Ga,Sc-codoped polar orthorhombic (Pca2_1) ZrO2 with Ga on 3.12% and Sc on 3.12% of the cation sites and compensating vacancies on 1.56% of the O sites, relaxed lattice parameters and positions (zero stress), one Zr30GaScO63 SQS, no configurational averaging by DFT (LDA) (remark: not checked against measurements) -> lattice constant a 5.197 Å, lattice constant b 5.010 Å, lattice constant c 5.033 Å
H2O adsorbed on Ni-terminated δ-Ni2Si(100) (axes b < a < c) by detailed balance with unit sticking on rev-vdW-DF2 (remark: this method missed its lab check on binding energies) -> log10 of the desorption rate constant in s⁻¹ (200 °C) 8.5, log10 of the desorption rate constant in s⁻¹ (300 °C) 9.5, log10 of the desorption rate constant in s⁻¹ (400 °C) 10.2
reaction Ta((CH3)3CN)(N(CH3)2)2(NH2)* + H* → Ta((CH3)3CN)(N(CH3)2)(NH2)* + HN(CH3)2* on N-terminated ε-TaN(10-11) by harmonic transition-state theory on RPBE//rev-vdW-DF2 (remark: a lower minimum lies just before the saddle) -> log10 of the forward rate constant in s⁻¹ (200 °C, per site at unit coverages) 7.2, log10 of the forward rate constant in s⁻¹ (300 °C, per site at unit coverages) 8.6, log10 of the forward rate constant in s⁻¹ (400 °C, per site at unit coverages) 9.6
Pbca Hf0.5Zr0.5O2 doped with 3.12% Ge on the cation sublattice plus 1.56% uncompensated vacancies on the O sublattice, relaxed lattice parameters and positions (zero stress), one Zr16Hf15GeO63 SQS, no configurational averaging by DFT-PBEsol (remark: not checked against measurements) -> shortest edge of the pseudocubic cell 5.003 Å, middle edge of the pseudocubic cell 5.074 Å, longest edge of the pseudocubic cell 5.241 Å